When Mo2NbTe5I (#160) (gap: HSE06, wavelength: 589, thickness: 500) is calculated with r²SCAN+rVV10 with independent particles and HSE06's gap, where absorption reaches 1 per μm (remark: 0.77 eV above the gap), the E(α = 1 μm⁻¹) is 1.30 eV.

When La5C2I9 (#45) (gap: HSE06, wavelength: 589, thickness: 500) is calculated with r²SCAN+rVV10 with independent particles and HSE06's gap, where absorption reaches 1 per μm (remark: by direct transitions alone, 0.05 eV above the indirect gap), the E(α = 1 μm⁻¹) is 1.94 eV.